Relaxed structures from a DFT study of InAs (F-43m); in shear on (110) along [001]

They can include metastable forms, forms that only their symmetry keeps from distorting, and reference structures, such as a clean host or a free molecule. Many lattices were held, and may come from another functional.

The crystal (InAs), relaxed in r2SCAN with its shear strain held at 1.4% and its other strains free:
{"group": "Cm", "cell": {"a": 7.434, "b": 4.321, "c": 4.319, "beta": 124.71}, "sites": [["As", "2a", 0.2499, 0.5, 0.2516], ["In", "2a", 0.0001, 0, 0.9984]]}

The crystal (InAs), relaxed in r2SCAN with its shear strain held at 3.5% and its other strains free:
{"group": "Cm", "cell": {"a": 7.357, "b": 4.323, "c": 4.323, "beta": 123.96}, "sites": [["As", "2a", 0.2499, 0.5, 0.2539], ["In", "2a", 0.0001, 0, 0.9961]]}

The crystal (InAs), relaxed in r2SCAN with its shear strain held at 7% and its other strains free:
{"group": "Cm", "cell": {"a": 7.224, "b": 4.331, "c": 4.333, "beta": 122.75}, "sites": [["As", "2a", 0.2495, 0.5, 0.2575], ["In", "2a", 0.0005, 0, 0.9925]]}

The crystal (InAs), relaxed in r2SCAN with its shear strain held at 10.5% and its other strains free:
{"group": "Cm", "cell": {"a": 7.089, "b": 4.342, "c": 4.349, "beta": 121.61}, "sites": [["As", "2a", 0.2489, 0.5, 0.2609], ["In", "2a", 0.0011, 0, 0.9891]]}

The crystal (InAs), relaxed in r2SCAN with its shear strain held at 14% and its other strains free:
{"group": "Cm", "cell": {"a": 6.945, "b": 4.362, "c": 4.373, "beta": 120.63}, "sites": [["As", "2a", 0.248, 0.5, 0.2637], ["In", "2a", 0.002, 0, 0.9863]]}

The crystal (InAs), relaxed in r2SCAN with its shear strain held at 17.5% and its other strains free:
{"group": "Cm", "cell": {"a": 6.794, "b": 4.389, "c": 4.405, "beta": 119.81}, "sites": [["As", "2a", 0.2468, 0.5, 0.2663], ["In", "2a", 0.0032, 0, 0.9837]]}

The crystal (InAs), relaxed in r2SCAN with its shear strain held at 21% and its other strains free:
{"group": "Cm", "cell": {"a": 6.632, "b": 4.427, "c": 4.45, "beta": 119.3}, "sites": [["As", "2a", 0.2454, 0.5, 0.2686], ["In", "2a", 0.0046, 0, 0.9814]]}

The crystal (InAs), relaxed in r2SCAN with its shear strain held at 24.5% and its other strains free:
{"group": "Cm", "cell": {"a": 6.441, "b": 4.489, "c": 4.513, "beta": 119.37}, "sites": [["As", "2a", 0.2435, 0.5, 0.2702], ["In", "2a", 0.0065, 0, 0.9798]]}

The crystal (InAs), relaxed in r2SCAN with its shear strain held at 26.25% and its other strains free:
{"group": "Cm", "cell": {"a": 6.319, "b": 4.542, "c": 4.57, "beta": 120.11}, "sites": [["As", "2a", 0.2425, 0.5, 0.2705], ["In", "2a", 0.0075, 0, 0.9795]]}

The crystal (InAs), relaxed in r2SCAN with its shear strain held at 28% and its other strains free:
{"group": "Cm", "cell": {"a": 6.135, "b": 4.648, "c": 4.649, "beta": 121.96}, "sites": [["As", "2a", 0.2407, 0.5, 0.2701], ["In", "2a", 0.0093, 0, 0.9799]]}

The crystal (InAs), relaxed in r2SCAN with its shear strain held at 27.12% and its other strains free:
{"group": "Cm", "cell": {"a": 6.248, "b": 4.578, "c": 4.604, "beta": 120.71}, "sites": [["As", "2a", 0.242, 0.5, 0.2705], ["In", "2a", 0.008, 0, 0.9795]]}

The crystal (InAs), relaxed in PBEsol with its shear strain held at 1.4% and its other strains free:
{"group": "Cm", "cell": {"a": 7.406, "b": 4.304, "c": 4.303, "beta": 124.72}, "sites": [["As", "2a", 0.2499, 0.5, 0.2516], ["In", "2a", 0.0001, 0, 0.9984]]}

The crystal (InAs), relaxed in PBEsol with its shear strain held at 3.5% and its other strains free:
{"group": "Cm", "cell": {"a": 7.329, "b": 4.306, "c": 4.307, "beta": 123.96}, "sites": [["As", "2a", 0.2499, 0.5, 0.254], ["In", "2a", 0.0001, 0, 0.996]]}

The crystal (InAs), relaxed in PBEsol with its shear strain held at 7% and its other strains free:
{"group": "Cm", "cell": {"a": 7.195, "b": 4.314, "c": 4.316, "beta": 122.76}, "sites": [["As", "2a", 0.2495, 0.5, 0.2577], ["In", "2a", 0.0005, 0, 0.9923]]}

The crystal (InAs), relaxed in PBEsol with its shear strain held at 10.5% and its other strains free:
{"group": "Cm", "cell": {"a": 7.058, "b": 4.327, "c": 4.331, "beta": 121.62}, "sites": [["As", "2a", 0.2488, 0.5, 0.2612], ["In", "2a", 0.0012, 0, 0.9888]]}

The crystal (InAs), relaxed in PBEsol with its shear strain held at 14% and its other strains free:
{"group": "Cm", "cell": {"a": 6.913, "b": 4.348, "c": 4.353, "beta": 120.62}, "sites": [["As", "2a", 0.2479, 0.5, 0.2645], ["In", "2a", 0.0021, 0, 0.9855]]}

The crystal (InAs), relaxed in PBEsol with its shear strain held at 17.5% and its other strains free:
{"group": "Cm", "cell": {"a": 6.756, "b": 4.377, "c": 4.382, "beta": 119.82}, "sites": [["As", "2a", 0.2466, 0.5, 0.2673], ["In", "2a", 0.0034, 0, 0.9827]]}

The crystal (InAs), relaxed in PBEsol with its shear strain held at 21% and its other strains free:
{"group": "Cm", "cell": {"a": 6.58, "b": 4.424, "c": 4.423, "beta": 119.36}, "sites": [["As", "2a", 0.2447, 0.5, 0.2698], ["In", "2a", 0.0053, 0, 0.9802]]}

The crystal (InAs), relaxed in PBEsol with its shear strain held at 24.5% and its other strains free:
{"group": "Cm", "cell": {"a": 6.374, "b": 4.491, "c": 4.492, "beta": 119.66}, "sites": [["As", "2a", 0.2428, 0.5, 0.2718], ["In", "2a", 0.0072, 0, 0.9782]]}

The crystal (InAs), relaxed in PBEsol with its shear strain held at 26.69% and its other strains free:
{"group": "Cm", "cell": {"a": 6.192, "b": 4.583, "c": 4.572, "beta": 121.06}, "sites": [["As", "2a", 0.2411, 0.5, 0.2719], ["In", "2a", 0.0089, 0, 0.9781]]}

The crystal (InAs), relaxed in PBEsol with its shear strain held at 26.25% and its other strains free:
{"group": "Cm", "cell": {"a": 6.225, "b": 4.567, "c": 4.549, "beta": 120.68}, "sites": [["As", "2a", 0.2411, 0.5, 0.2719], ["In", "2a", 0.0089, 0, 0.9781]]}

The crystal (InAs), relaxed in PBEsol with its shear strain held at 25.7% and its other strains free:
{"group": "Cm", "cell": {"a": 6.285, "b": 4.535, "c": 4.527, "beta": 120.16}, "sites": [["As", "2a", 0.2418, 0.5, 0.272], ["In", "2a", 0.0082, 0, 0.978]]}

The crystal (InAs), relaxed in RPBE with its shear strain held at 1.4% and its other strains free:
{"group": "Cm", "cell": {"a": 7.61, "b": 4.424, "c": 4.425, "beta": 124.75}, "sites": [["As", "2a", 0.25, 0.5, 0.2513], ["In", "2a", 0, 0, 0.9987]]}

The crystal (InAs), relaxed in RPBE with its shear strain held at 3.5% and its other strains free:
{"group": "Cm", "cell": {"a": 7.532, "b": 4.426, "c": 4.427, "beta": 123.96}, "sites": [["As", "2a", 0.2499, 0.5, 0.2535], ["In", "2a", 0.0001, 0, 0.9965]]}

The crystal (InAs), relaxed in RPBE with its shear strain held at 7% and its other strains free:
{"group": "Cm", "cell": {"a": 7.401, "b": 4.432, "c": 4.438, "beta": 122.73}, "sites": [["As", "2a", 0.2495, 0.5, 0.2567], ["In", "2a", 0.0005, 0, 0.9933]]}

The crystal (InAs), relaxed in RPBE with its shear strain held at 10.5% and its other strains free:
{"group": "Cm", "cell": {"a": 7.266, "b": 4.445, "c": 4.454, "beta": 121.58}, "sites": [["As", "2a", 0.2488, 0.5, 0.2595], ["In", "2a", 0.0012, 0, 0.9905]]}

The crystal (InAs), relaxed in RPBE with its shear strain held at 14% and its other strains free:
{"group": "Cm", "cell": {"a": 7.123, "b": 4.465, "c": 4.481, "beta": 120.6}, "sites": [["As", "2a", 0.248, 0.5, 0.262], ["In", "2a", 0.002, 0, 0.988]]}

The crystal (InAs), relaxed in RPBE with its shear strain held at 17.5% and its other strains free:
{"group": "Cm", "cell": {"a": 6.974, "b": 4.492, "c": 4.517, "beta": 119.79}, "sites": [["As", "2a", 0.2468, 0.5, 0.2643], ["In", "2a", 0.0032, 0, 0.9857]]}

The crystal (InAs), relaxed in RPBE with its shear strain held at 21% and its other strains free:
{"group": "Cm", "cell": {"a": 6.817, "b": 4.53, "c": 4.563, "beta": 119.2}, "sites": [["As", "2a", 0.2452, 0.5, 0.2661], ["In", "2a", 0.0048, 0, 0.9839]]}

The crystal (InAs), relaxed in RPBE with its shear strain held at 24.5% and its other strains free:
{"group": "Cm", "cell": {"a": 6.64, "b": 4.582, "c": 4.627, "beta": 119.11}, "sites": [["As", "2a", 0.2435, 0.5, 0.2677], ["In", "2a", 0.0065, 0, 0.9823]]}

The crystal (InAs), relaxed in RPBE with its shear strain held at 29.75% and its other strains free:
{"group": "Cm", "cell": {"a": 6.227, "b": 4.78, "c": 4.824, "beta": 122.35}, "sites": [["As", "2a", 0.2407, 0.5, 0.2693], ["In", "2a", 0.0093, 0, 0.9807]]}

The crystal (InAs), relaxed in RPBE with its shear strain held at 28% and its other strains free:
{"group": "Cm", "cell": {"a": 6.425, "b": 4.666, "c": 4.733, "beta": 120.15}, "sites": [["As", "2a", 0.2419, 0.5, 0.2686], ["In", "2a", 0.0081, 0, 0.9814]]}
